DFT results

r²SCAN+rVV10 run on amorphous SiO2 with 4.1 OH per nm², reaction [C11H19O2]* + Mo(CO)6 → [C11H19O2]Mo(CO)5* + CO at a full inhibitor layer of 2,2,6,6-tetramethyl-3,5-heptanedione (enol) (bound by Hthd + OH* → C11H19O2* + H2O; 1.4 per nm²), 1.45 nm² cell (remark: not checked against measurements; an unconfirmed saddle; one patch of a glass that a learned potential made; the reference layer relaxed to a lower form; the slab has a lower form) finished: ETS − E(separated reactants) = 1.49 eV, activation barrier from the adsorbed state = 2.03 eV